Calculated properties

Within r²SCAN, NbSnO4 [Cmmm] is found to have a V/N of 12.1 Å³ per atom.
Within r²SCAN, Pb₃SnS₄ [Cmmm] is found to have a V/N of 26.2 Å³ per atom.
Within SevenNet-l3i5 (machine-learned potential), Ni₂Cu₅ [C2/c] is found to have a V/N of 11.5 Å³ per atom.
Within MACE-MPA-0 (machine-learned potential), Hf₂TiRu [P4/mmm] is found to have a V/N of 18.4 Å³ per atom.